1. AgF6Ir (R-3): r2SCAN nearest neighbours (Ir–F) 1.90 Å, nearest neighbours (Ag–F) 2.36 Å
2. MnFe2(PO4)2·2H2O (P-1): r2SCAN+U magnetic moment 0.00 μB per atom
3. AsGe2Sc6Te3 (C2/m): r2SCAN bulk modulus 75 GPa
4. lutetium scandate (LuScO3) (Pnma): r2SCAN shear modulus 88.6 GPa, Young's modulus 229 GPa, Poisson ratio 0.29, density 7.48 g/cm³, hydrostatic bulk modulus 177 GPa, universal anisotropy index 0.28
5. BaRh4Bi12 (Im-3): r2SCAN+rVV10 states at the Fermi level 0.57 per eV per atom
6. As3In (R-3m): r2SCAN nearest neighbours (As–As) 2.44 Å, nearest neighbours (In–As) 2.77 Å
7. Pd2Au3Zn4 (C2/m): r2SCAN reflectance (450 nm) 43 %, reflectance (550 nm) 74 %, reflectance (633 nm) 78 %, reflectance (650 nm) 78 %
8. Cl2O4Rb5Sb (Amm2): r2SCAN+rVV10 energy above hull 48 meV/atom, cohesive energy 3.62 eV/atom, density 3.69 g/cm³, formation energy with spin-orbit coupling -1.871 eV/atom
9. Ag3Al2Sc (P6_3/mmc): r2SCAN field gradient Vzz (Sc) -2.31 ×10²¹ V/m², field gradient's asymmetry (Sc) 0.00, quadrupole coupling size (Sc) 12.3 MHz, highest NQR line (Sc) 2.63 MHz, field gradient Vzz (Al) 2.30 ×10²¹ V/m², field gradient's asymmetry (Al) 0.00
10. Li4NiO16P4V3 (Pm): r2SCAN+U site moments (Ni) -1.71 μB
11. CaF4Sn (P4/mmm): r2SCAN bulk over shear modulus 2.67, longitudinal sound speed 5.33 km/s, transverse sound speed 2.67 km/s, mean sound speed 2.99 km/s, Debye temperature 362 K, minimum lattice thermal conductivity 0.98 W/(m K)
12. Sn2P2O7 (P-1): r2SCAN+rVV10 mean Bader basin volume (Sn) 25.5 Å³, mean Bader basin volume (P) 2.8 Å³, mean Bader basin volume (O) 16.0 Å³
13. BiF6LiMg (P-31c): r2SCAN shifted to the HSE06 gap refractive index at 589 nm (across c) 1.60, refractive index at 589 nm (along c) 1.61
14. BaPb4Te5 (Immm): r2SCAN+rVV10 field gradient Vzz (Ba) -6.62 ×10²¹ V/m², field gradient's asymmetry (Ba) 0.43, quadrupole coupling size (Ba) 37.8 MHz, highest NQR line (Ba) 19.5 MHz
15. AlF6NaV (P-31c): r2SCAN+U shifted to the HSE06 gap refractive index at long wavelengths 1.41, electronic permittivity 1.99, refractive index at 589 nm 1.42, birefringence at long wavelengths 0.014, birefringence at 589 nm 0.014, Abbe number 93
16. C8H12CdN8O4 (P2_1/c): r2SCAN+rVV10 electrons per atom (filled shells, Cd 4d) 10, band centre from the valence band top (filled shells, Cd 4d) -6.66 eV, electrons per atom (filled shells, C 2p) 2.8, band centre from the valence band top (filled shells, C 2p) -4.86 eV, electrons per atom (filled shells, O 2p) 5.1, band centre from the valence band top (filled shells, O 2p) -4.60 eV
17. Sc7Sn3 (Immm): r2SCAN calculated band gap 0.00 eV
18. YScAl (Cmcm): r2SCAN resistivity times mean free path along worst axis 37.6 ×10⁻¹⁶ Ω m²
19. Hf4Pd (I4/mmm): r2SCAN states at Fermi level with spin-orbit coupling 0.89 per eV per atom
20. Sc5RuIn2 (Pbam): r2SCAN quadrupole coupling size (In) 227 MHz, highest NQR line (In) 37.6 MHz
21. Ca3P4 (Fdd2): r2SCAN nearest neighbours (P–P) 2.22 Å, nearest neighbours (Ca–P) 2.89 Å
22. HfRu5Ta4 (P4/mmm): r2SCAN plasma frequency 4.80 eV, rms Fermi velocity 4.61 ×10⁵ m/s, resistivity times mean free path 11.0 ×10⁻¹⁶ Ω m², lowest plasma frequency 3.76 eV, highest plasma frequency 5.24 eV, resistivity times mean free path along best axis 9.56 ×10⁻¹⁶ Ω m²
23. tetragonal lanthanum oxyfluoride: r2SCAN hole mass (in the ab plane) 1.8 m_e, hole mass (along c) 15 m_e
24. Al11Ga (P6/mmm): r2SCAN volume 16.6 Å³ per atom